At the r2SCAN+U+rVV10 level, FeZrF₇ (P4/mbm) shows a ΔHf of -3.33 eV per atom.
According to r2SCAN, Fe₂CoIr₃ (Cmmm) has a bulk modulus of 252 GPa.
At the r2SCAN+rVV10 level, Hf₂S₅ (P1̄) shows a V/N of 22.7 Å³/atom.
At the r2SCAN level, the (114) face of BaCuTeF (P4/nmm) shows a surface energy per unit area of 0.45 J m⁻².
At the r2SCAN level, Cr₄CH₂ (Pbam) shows a ΔHf of 0.04 eV per atom.
At the r2SCAN level, Li₂Zn₃P₂H₂ (P2₁) shows a V/N of 14.6 Å³/atom.
At the r2SCAN level, GaTi₂SiN₅ (P2₁/c) shows a ΔHf of -1.29 eV per atom.
At the r2SCAN+rVV10 level, Co₂Sb₂Se₅ (Pmn2₁) shows a ΔHf of -0.29 eV per atom.
At the r2SCAN+U level, Fe₂MoO₆ (P2/c) shows a maximum atomic magnetic moment μ_max of 3.77 μ_B, a μ0M of 0.00 T and an energy of the lowest non-ferromagnetic order relative to the ferromagnetic state of -212.1 meV per magnetic atom.
At the r2SCAN+rVV10 level, Zr3P4S10 (C2/m) (no spin) shows a ΔHf of -0.91 eV per atom.
At the r2SCAN+U level, CaCu₃TiTc₃O₁₂ (R3̄) shows a ΔHf of -1.91 eV per atom.
At the r2SCAN level, FeAsTe (P21212) shows a V/N of 17.9 Å³/atom.
At the HSE06 with spin-orbit coupling level, CdSnGe₂Te₄ (P4/mmm) shows an Eg (HSE06+SOC) of 0.00 eV.
At the r2SCAN level, NbMn₅Ru₄ (Cmmm) shows a bulk modulus of 170 GPa.
According to r2SCAN+rVV10, Au₂IrWSe₆ (Pm) has a total magnetic moment per atom of 0.00 μB per atom.
At the r2SCAN level, RaRhCuH6 (P1) shows a V/N of 12.6 Å³/atom.
According to r2SCAN+DMFT at 600 K, CuNiO3 (Cmmm) (double counting: following, bands: r2scan, kelvin: 600) has a magnetic-ion contribution to the states at the poorer edge of the DMFT gap (0 if there is no gap or a wide band sets it) of 0.00 %.
According to r2SCAN, Ag₂HfSiO₅ (Fmmm) has a ΔHf of -2.27 eV per atom.
According to r2SCAN, Mn₂₄Pd₅ (C2) has a maximum atomic magnetic moment μ_max of 3.67 μ_B, a μ0M of 0.00 T and a Fermi-level spin polarization magnitude of 0.00 %.
According to r2SCAN, In3SbS4 (P21/m) has a total magnetic moment per atom of 0.00 μB per atom.
According to r2SCAN, TaCrC (Pmmn) has a maximum atomic magnetic moment μ_max of 2.93 μ_B, a μ0M of 0.00 T and a Fermi-level spin polarization magnitude of 0.00 %.
At the r2SCAN level, Ba₃Nb₂Mo₂O₁₂ (C2/c) shows a bulk modulus of 186 GPa.
At the r2SCAN level, Y₂RuO₅ (Pnma) shows a ΔHf of -2.74 eV per atom.
According to r2SCAN, MoBeB (P6₃/mmc) has a crystal density of 6.92 g/cc, a decomposition energy (negative if stable) of -18 meV atom⁻¹, a cohesion energy of 5.62 eV per atom and a DOS at EF of 0.29 per eV per atom.
According to r2SCAN, KNaMo2O6 (P4/mmm) has a shear modulus of 118 GPa and a tensile modulus of 298 GPa.
According to r2SCAN, TiC₆ (P6/mmm) has a crystal density of 3.31 g/cc, a decomposition energy (negative if stable) of 389 meV atom⁻¹, a cohesion energy of 7.09 eV per atom and a DOS at EF of 0.15 per eV per atom.
At the r2SCAN level, Hf₂MnCo (P4/mmm) shows a maximum atomic magnetic moment μ_max of 1.18 μ_B, a μ0M of 0.05 T and a Fermi-level spin polarization magnitude of 52 %.
According to HSE06, LaMn₃AlN₄ (P4₂/m) has a ΔHf of -0.89 eV per atom.
At the r2SCAN level, ZnNbN (P3m1) (nonmagnetic calculation) shows a V/N of 12.6 Å³/atom.
At the r2SCAN level, ThFeSi (I4₁md) shows a shear modulus of 45 GPa and a tensile modulus of 117 GPa.
At the PBEsol level, Zn₁₁Sn₃Ge₄Sb₂Te₁₀ (I4̄m2) shows a ΔHf of -0.25 eV per atom.
According to r2SCAN, Pt₂WO₅ (P1) (remark: the magnetic order is undecided) has a total magnetic moment per atom of 0.03 μB per atom.